Simulation summary

HSEsol gives the (10-10) surface of Hf6ZrTi2 (space group P6/mmm) (8.4 Å film) a density of states within about 0.2 eV of the Fermi level of 0.586 states/eV per atom.

optB88-vdW predicts that a neutral vacancy on the magnesium sublattice (site 2 of 3) in orthorhombic BiY₆Mg₅ (space group Immm, No. 71) (supercell size: 24 atoms) has a density of states within about 0.4 eV of the Fermi level of 0.974 states/eV per atom.

r²SCAN gives a scandium-on-calcium substitution (next to 12 Al and 4 Ca) in trigonal Al₈YCa₃ (space group P3m1, No. 156) (1/9 substitution) a lattice constant a of 5.612 Å, a lattice constant c of 9.060 Å, a mean distance from the doped site to its 16 nearest neighbours of 3.277 Å and a change in volume per atom of -1.394 %.

r2SCAN+D3(BJ) gives As substituting for S (next to 1 Hf and 2 Sn) in HfSn3S2Se6 (space group Pm) (1 in 4) a lattice constant a of 6.543 Å, a lattice constant b of 3.767 Å, a lattice constant c of 12.43 Å, a mean distance from the doped site to its 3 nearest neighbours of 2.740 Å and a change in volume per atom of 0.389 %.

HSE06 gives neutral interstitial nitrogen in tetragonal Ag₃Sc₂ (space group I4/mmm, No. 139) (supercell size: 25 atoms) a density of states within about 0.4 eV of the Fermi level of 0.451 states/eV per atom.

GGA-PBEsol gives a neutral sulfur interstitial in triclinic Ga₂MnS₂Se₂ (space group P1, No. 1) (35 atoms per supercell, pure elements as reference) a defect formation energy of 1.29 eV.

EAM (force field) predicts that tetragonal Cu₅AgPt₄ (space group P4/mmm, No. 123) has an elastic constant C44 of 75.43 GPa, a Poisson's ratio (Hill average) of 0.363, a longitudinal speed of sound in a polycrystal of 3.911 km/s, a transverse speed of sound in a polycrystal of 1.816 km/s and an elastic Debye temperature of 257.9 K.

EV93 gives the (001) surface of KScTi2O6 (space group C2/c) (5.9 Å film) an electron affinity of 1.57 eV.